Calculated properties

titanium monoaluminide (TiAl) (P4/mmm), O atoms dispersed at random in the lattice interstices, 5.9 defects per 100 lattice sites by PBEsol => typical O–O nearest-neighbor distance 3.07 Å, typical nearest-neighbor distance from O to Al 1.83 Å, typical nearest-neighbor distance from O to Ti 2.05 Å, typical Al–Al nearest-neighbor distance 2.78 Å, typical nearest-neighbor distance from Al to Ti 2.80 Å, typical Ti–Ti nearest-neighbor distance 2.78 Å
VSi2 (P6222), randomly placed interstitial O atoms, 12.2 per 100 lattice sites, begun with parallel moments by PBEsol (remark: the interstitials may not be on their most stable site) => typical O–O nearest-neighbor distance 3.09 Å, typical nearest-neighbor distance from O to V 2.00 Å, typical nearest-neighbor distance from O to Si 1.74 Å, typical V–V nearest-neighbor distance 2.98 Å, typical nearest-neighbor distance from V to Si 2.46 Å, typical Si–Si nearest-neighbor distance 2.47 Å
amorphous Ti54Si36O10 (a-Ti54Si36O10), melt-and-quench method by PBEsol (remark: a learned potential made the glass) => typical nearest-neighbour O–O separation 2.63 Å, typical nearest-neighbour distance from O to Si 3.02 Å, typical nearest-neighbour distance from O to Ti 1.95 Å, typical nearest-neighbour Si–Si separation 2.44 Å, typical nearest-neighbour distance from Si to Ti 2.50 Å, typical nearest-neighbour Ti–Ti separation 2.78 Å